DFT results

rev-vdW-DF2 predicts that the reaction Rh(acac)(CO)2* → Rh(CO)2* + acac* on Rh(111) precovered with 1.3 acac per nm² (1.57 nm² cell, acac: acetylacetonate) has a TS Rh···O distance (bond cleavage) of 3.00 Å, a ν_imag of the transition state (magnitude, slab frozen) of 46 cm⁻¹, a net adsorbate charge at the transition state from Bader analysis of -0.75 e and an E_ZPE(TS) − E_ZPE(IS) of -0.07 eV. DFT-HSE06 predicts that C on Si's site near the interface of nitrided SiO2 on the polar faces of 4H-SiC (5.8 Å into the 4H-SiC from interface 1, the Si face, (0001), of 4H-SiC against nitrided SiO2, at a site bonded to 4 C) (remark: one site in one model; one charge is only metastable; this method missed its lab check) has a vertical +2-to-+1 level measured from the valence band maximum of 4H-SiC of -0.05 eV, a lattice relaxation energy following the vertical +2 → +1 transition of 0.32 eV and a configuration coordinate displacement ΔQ for the +2/+1 transition of 0.9 amu^½ Å. rev-vdW-DF2 gives SiCl3CH3/PtSi(011), Si-terminated, axes b < a < c (remark: this method missed its lab check on binding energies) an adsorption Gibbs free energy ΔG_ads(T, p) at T = 200 °C and p = 10 Pa, harmonic approximation of 0.80 eV, an adsorption Gibbs free energy ΔG_ads(T, p) at T = 300 °C and p = 10 Pa, harmonic approximation of 1.04 eV and an adsorption Gibbs free energy ΔG_ads(T, p) at T = 400 °C and p = 10 Pa, harmonic approximation of 1.27 eV. DFT-HSE06 gives O_i in zinc blende SiGe (an ordered alloy, in its lowest form at each charge) (remark: not checked against measurements) a hydrostatic strain-induced shift in formation energy for charge state q = 0 at ΔV/V = -1.5% of 106 meV, a hydrostatic strain-induced shift in formation energy for charge state q = 0 at ΔV/V = +1.5% of -104 meV, an E_f(ε) − E_f(0) for charge state q = 0, biaxial strain ε = -2% in the (001) plane, most favorable orientation of 173 meV, an E_f(ε) − E_f(0) for charge state q = 0, biaxial strain ε = +2% in the (001) plane, most favorable orientation of -186 meV, a change in defect formation energy at -1% strain under uniaxial stress along [110] for charge state 0, most favorable orientation of -4 meV and a change in defect formation energy at +1% strain under uniaxial stress along [110] for charge state 0, most favorable orientation of -93 meV. PW6B95-D3(BJ)//ωB97X-D3(BJ) predicts that the reactant complex of the gas-phase ligand exchange Pt(CH3)2(cod) + BH3 → PtH(CH3)(cod) + BH2CH3 (singlet; cod: 1,5-cyclooctadiene) (remark: not checked against measurements) has a ΔH(298 K) relative to separated reactants of -43.8 kJ mol⁻¹. rev-vdW-DF2 predicts that the reaction Al(N(CH3)2)2(Me-amd)* → Al(N(CH3)2)2* + Me-amd* on Al-terminated θ-CuAl2(001) (Me-amd: N,N'-dimethylacetamidinate) (remark: this method puts whole depositions too far uphill) has a reaction energy at infinite separation of the adsorbed species of -0.27 eV. PBE0-D3(BJ) predicts that gaseous VCl3(NMe2) has a μ of 4.50 D, an E_HOMO of -7.41 eV, a calculated ΔE_HOMO-LUMO of 3.83 eV, a zero-point vibrational correction of 226.5 kJ mol⁻¹, a standard molar entropy at 298 K of 439 J/(mol K) and a wavenumber of the strongest IR-active mode in the harmonic approximation of 490 cm⁻¹. DFT-r2SCAN predicts that a symmetric Σ9(221) grain boundary with tilt axis [1-10] in FCC Ir has a shortest Ir–Ir interatomic distance of 2.56 Å. RPBE//r²SCAN+rVV10 gives the reaction TiBr4 → TiBr3* + Br* on clean (0001) surface of ruthenium (1.01 nm² cell) (remark: r2SCAN+rVV10 missed its lab check on barriers; a higher saddle may lie on the way; other bonds change too; the adsorbed molecule has a nearly broken bond) an activation energy from the adsorbed state of 0.01 eV. LAK predicts that LaPd2In [P6_3/mmc] (r2SCAN structure) has a Sharvin conductance per unit area through the (0001) plane of 0.370 ×10¹⁵ S/m², a Sharvin conductance per unit area through the (10-10) plane of 0.609 ×10¹⁵ S/m², a Sharvin conductance per unit area through the (11-20) plane of 0.598 ×10¹⁵ S/m² and a Sharvin conductance per unit area through the (10-11) plane of 0.584 ×10¹⁵ S/m². scalar-relativistic Hartree-Fock gives the Mn + Zn system (two neutral atoms in free space) (lowest electronic state found, spin-unrestricted) (remark: unlike r2SCAN's) a Nα − Nβ at R = 1.8 Å of 7, a Nα − Nβ at R = 2 Å of 7 and a Nα − Nβ at R = 2.2 Å of 7. PBEsol (partly with r²SCAN force constants) + T-matrix and Boltzmann transport predicts that Ga_Ge in diamond-cubic germanium (charge -1, no free-carrier scattering, 1e20 defects/cm³) (remark: the same calculation in r2SCAN missed its lab check on dopants that give free carriers; the host's gap nearly or wholly closes in this functional) has a κL (300 K, boundary MFP 20 nm) of 7.02 W m⁻¹ K⁻¹, a κL (300 K, boundary MFP 100 nm) of 15.0 W m⁻¹ K⁻¹ and a κL (300 K, boundary MFP 1000 nm) of 27.9 W m⁻¹ K⁻¹.